With r²SCAN+rVV10, we obtain for a substrate-free HfO2 film 6 cation layers thick, cut parallel to the (110) plane of the tetragonal P42/nmc crystal (indexed with a = 3.6 Å, b = 3.6 Å, c = 5.2 Å, coverage of 1 HF per 26 Å² on each surface) (remark: not checked against measurements) a parent-crystal ΔE vs. bulk monoclinic (P21/c) of 127.8 meV per cation.